First-principles data

Compound & System & Functional & Remark & Shortest Co–Si bond length between adsorbate and surface [Å] & d$_{min}$(Co_ads-Co_surf) [Å] & Shortest C–Co bond length between adsorbate and surface [Å] & Shortest C–Si bond length between adsorbate and surface [Å] & Shortest O–Si bond length between adsorbate and surface [Å] & Maximum Co–C bond distance in the adsorbate [Å] \\
\hline
Co(CO)4 adsorbed on Co/Si-terminated CoSi(100) precovered with 3.4 CO per nm² & 1.17 nm² cell & rev-vdW-DF2 & it may split as it lands & 2.26 & 2.66 & 1.82 & 2.29 & 1.84 & 2.16 \\